Ge3Si3N8 (R3, No. 146), constrained to the Zr3Si3N8 lattice
functional: DFT-PBEsol
average electron effective mass: 0.18 m_0

Zn5HgS4Te2 (R3, No. 146)
functional: vdW-DF-cx
average electron effective mass: 0.13 m_0

C2N2O6S2 (C2/c, No. 15), under 6 GPa
functional: rVV10
average electron effective mass: 2.37 m_0

Mg4CdSeTe4 (Imm2, No. 44)
functional: r²SCAN+rVV10
average electron effective mass: 0.21 m_0

PbCsH (P21/m, No. 11)
functional: LMBJ
average electron effective mass: 0.17 m_0

Au2Cs4AsP (Amm2, No. 38), [100] axis strained by -2.4%, remaining dimensions unchanged
functional: DFT-HSE06
average electron effective mass: 0.40 m_0

Al2In3PSb4 (C2, No. 5), under biaxial strain of -1.5% in the (001) plane
functional: SCAN
average electron effective mass: 0.06 m_0

As4N6O (Pnnm, No. 58)
functional: DFT-HSE06
average electron effective mass: 0.34 m_0

Ag4CaBaGe2S8 (P222, No. 16)
functional: DFT-r2SCAN
average electron effective mass: 0.27 m_0

Sn2H2Cl4 (P21/c, No. 14), under 1 GPa
functional: TM
remark: doubtful
average electron effective mass: 1.35 m_0

Zn4CdS2Se3 (Imm2, No. 44), under biaxial strain of -1% in the (100) plane
functional: DFT-HSE06
average electron effective mass: 0.15 m_0

TlAgNa2F6 (R3, No. 146), under 7.5 GPa
functional: DFT-r2SCAN
average electron effective mass: 0.61 m_0

C2N2Se4 (P21/c)
functional: HSE06+D3(BJ)
average electron effective mass: 1.40 m_0

WMoTe4 (Cmm2)
functional: rev-vdW-DF2
average electron effective mass: 0.54 m_0

Bi2CuAuO2S2 (P-4m2, No. 115)
functional: v2-sregTM
average electron effective mass: 0.29 m_0

AlKSe2 (I4/mcm, No. 140)
functional: optPBE-vdW
average electron effective mass: 0.23 m_0